First-principles data

Q: What does r2SCAN with HSE06's shift give for amorphous Al–La–Hf–O–N (31 at.% Al, 7.2 at.% La, 4.2 at.% Hf, 40.8 at.% O and 16.7 at.% N) (remark: a learned potential made the glass)?
A: The calculated optical band gap Eg from the Tauc plot is 4.486 eV and the n (λ = 633 nm) is 1.947.

Task: estimate the r2SCAN with HSE06's shift result for amorphous Al–Sr–O (24.9 at.% Al, 18.8 at.% Sr and 56.2 at.% O) (remark: a learned potential made the glass).
Answer: calculated optical band gap Eg from the Tauc plot 4.843 eV and n (λ = 633 nm) 1.692